{"formula": "free-standing HfO₂ slab (parent phase: cubic Fm-3m, orientation: (111), cation layers: 5)", "case": "exchange of one O for 2 F on both faces, 2 per face per 44 Å² cell", "xc": "r2SCAN+rVV10", "remark": "not checked against measurements; the film left that phase as it relaxed, and what it became depends on the search; the k-mesh can miss a band edge", "ionisation energy (mean of both faces) [eV]": 9.46, "electron affinity (mean of both faces) [eV]": 4.04, "calculated band gap (counting any surface states) [eV]": 5.43}
{"formula": "a free-standing (111) film of 6 cation layers cut from monoclinic (P21/c) ZrO2", "case": "bare, doped with 2 Al for Zr and 1 O vacancy per 49 Å² cell, dopants in the middle layers", "xc": "one-shot HSE06 on r2SCAN+rVV10 orbitals and geometries", "remark": "not checked against measurements; the k-mesh can miss a band edge", "ionisation energy (face with the higher vacuum level) [eV]": 7.86, "ionisation energy (face with the lower vacuum level) [eV]": 7.46, "electron affinity (face with the higher vacuum level) [eV]": 2.68, "electron affinity (face with the lower vacuum level) [eV]": 2.28, "calculated band gap (counting any surface states) [eV]": 5.17}